Computed values

Task: estimate the DFT (r2SCAN) result for Rb2LaNb2O7Cl (P4/mmm).
Answer: minimum coincidence cell area A_min on GaN(0001) for misfit up to 2% 88 Å²

Task: estimate the DFT (r2SCAN) result for wurtzite-derived Mg2SbN3.
Answer: minimum coincidence cell area A_min on GaN(0001) for misfit up to 2% 176 Å² and misfit strain for the best simple lattice match to GaN(0001) 6.9 %

Q: What does DFT (r2SCAN) give for SrZn2O3 (#36)?
A: The minimum coincidence cell area A_min on GaN(0001) for misfit up to 2% is 219 Å² and the misfit strain for the best simple lattice match to GaN(0001) is 5.2 %.

Q: What does DFT (r2SCAN) give for TiMo (#65)?
A: The minimum coincidence cell area A_min on GaN(0001) for misfit up to 2% is 88 Å² and the misfit strain for the best simple lattice match to GaN(0001) is 12.7 %.

Task: estimate the DFT (r2SCAN) result for double perovskite strontium yttrium niobate.
Answer: minimum coincidence cell area A_min on GaN(0001) for misfit up to 2% 114 Å² and misfit strain for the best simple lattice match to GaN(0001) 8.2 %

Q: What does DFT (r2SCAN) give for Ti8N5 (#115)?
A: The minimum coincidence cell area A_min on GaN(0001) for misfit up to 2% is 158 Å² and the misfit strain for the best simple lattice match to GaN(0001) is 23.9 %.

Q: What does DFT (r2SCAN) give for BaSeO4 (Pnma)?
A: The minimum coincidence cell area A_min on GaN(0001) for misfit up to 2% is 246 Å² and the misfit strain for the best simple lattice match to GaN(0001) is 13.8 %.

Task: estimate the DFT (r2SCAN) result for potassium cyanate (#46).
Answer: minimum coincidence cell area A_min on GaN(0001) for misfit up to 2% 140 Å² and misfit strain for the best simple lattice match to GaN(0001) 8.6 %

Task: estimate the DFT (r2SCAN) result for Rb2Se2O7 (#15).
Answer: minimum coincidence cell area A_min on GaN(0001) for misfit up to 2% 246 Å² and misfit strain for the best simple lattice match to GaN(0001) 18.5 %

Task: estimate the DFT (r2SCAN) result for tetragonal sodium niobium oxide (#127).
Answer: minimum coincidence cell area A_min on GaN(0001) for misfit up to 2% 53 Å² and misfit strain for the best simple lattice match to GaN(0001) 5.8 %

Task: estimate the DFT (r2SCAN) result for Ba2HfO4 (#139).
Answer: minimum coincidence cell area A_min on GaN(0001) for misfit up to 2% 132 Å² and misfit strain for the best simple lattice match to GaN(0001) 13.5 %